First-principles data

MoRu₂Ni (space group P4/mmm)
functional: HSE12s
volume: 12.9 Å³ per atom